DFT results

gas-phase ion-pair dissociation e⁻ + TaHCl4 → TaHCl3⁺ + Cl⁻ + e⁻ by ωB97M-V//ωB97X-D3(BJ) (remark: not checked against measurements) → thermodynamic threshold (T = 0 K) 7.73 eV
process e⁻ + CF3CHF → CF3⁻ + CHF (DEA, gas phase), parent molecule: 1,2,2,2-tetrafluoroethyl radical by CCSD(T)//ωB97X-D3(BJ) (remark: not checked against measurements) → thermodynamic threshold (T = 0 K) 2.06 eV
surface of amorphous HfO2, initially clean, on which O atoms at an areal density of 7.5 nm⁻² have each been replaced with 2 F, reaction O(surface) + 2 HF(g) → 2 F(surface) + H2O(g), in-plane supercell area: 1.20 nm2 by r2SCAN+rVV10 (remark: not checked against measurements; a rebuilt layer, which a real surface needn't reach; one patch of a glass that a learned potential made; the slab may be too thin) → avg. reaction energy, zero to current coverage -1.96 eV, incremental reaction energy, averaged from 5.0 per nm² up to this coverage -1.54 eV
gas-phase reaction MoCp(allyl)(CO)2 → MoCp(allyl)(CO) + CO by a collision-limit estimate on r2SCAN-D4//PBE0-D3(BJ) (remark: not checked against measurements; a ground state's spin is unsure) → log10 k_∞ (s⁻¹), upper bound, 200 °C -6.8, log10 k_∞ (s⁻¹), upper bound, 300 °C -2.4, log10 k_∞ (s⁻¹), upper bound, 400 °C 0.7
zirconium mononitride in Fm-3m, cubic, Al-for-Zr substitution, chemical potentials bounded by the elemental phases or spontaneous vacancy formation, competing compounds not considered by optB86b-vdW on r2SCAN geometries (remark: not checked against measurements) → heat of solution of bulk aluminum at the Zr-rich limit 2.03 eV, heat of solution of bulk aluminum at the N-rich limit -0.79 eV
the gas-phase ion-pair formation e⁻ + AlH(NMe2)2 → AlH(NMe2)⁺ + NMe2⁻ + e⁻ by ωB97M-V//ωB97X-D3(BJ) (remark: not checked against measurements) → thermodynamic threshold (T = 0 K) 10.05 eV
wurtzite-phase Al0.67Sc0.33N(0001) layer between two aluminum (111) contacts held at the same potential, 8 cation planes thick, ordered alloy with zigzag chains of the rarer cation, fcc Al strained to fit the film, abrupt single-domain model, with 1/3 N removed for each outermost cation at its top interface, polarized away from the top interface by PBEsol with a finer k-mesh on r2SCAN+rVV10 geometries (remark: not checked against measurements; an electrode reconstructed in the reference capacitor; includes any change in the interface's reconstruction) → energy change from the stoichiometric interface (relative to N2 at 0 K, uncorrected) 3.23 eV per N removed
gas-phase reaction Si(CH3)3(N(CH3)2) → SiH(CH3)3 + CH3NCH2 by ωB97M(2)//PBE0-D3(BJ) (remark: not checked against measurements) → ΔH_r(T = 298 K) 148.1 kJ mol⁻¹
gaseous NHBr⁻, triplet, in loosely held pieces, anion of: bromohydridonitrogen by PBE0-D3(BJ)//ωB97X-D3(BJ) → singlet–triplet splitting ΔE_ST (singlet minus triplet, no ZPE) 0.22 eV
aluminum arsenide in F-43m, cubic, Zn_Al at the (111) intrinsic stacking fault, net charge -1 e by PBEsol on r2SCAN geometries (remark: not checked against measurements) → dopant segregation energy at the site closest to the fault plane, taken from the side of the polar fault with the lower dopant energy, negative values meaning segregation is favored 0.035 eV, dopant segregation energy at the most favorable site near the fault, taken from the side of the polar fault with the lower dopant energy, negative values meaning segregation is favored 0.004 eV
gas-phase dissociative electron attachment e⁻ + GeMeCl2 → GeMeCl⁻ + Cl by ωB97M-V//ωB97X-D3(BJ) (remark: not checked against measurements) → thermodynamic threshold (T = 0 K) 1.60 eV
As substituting for Si at the Σ5 (210)[001] symmetric tilt grain boundary in diamond-cubic Si, defect charge +1, 1 atom per 0.99 nm² of GB plane by HSE06 (remark: not checked against measurements; no finite-size charge correction) → ΔE_seg for the most stable segregation site, bulk Si substitutional reference (negative = attractive) -0.13 eV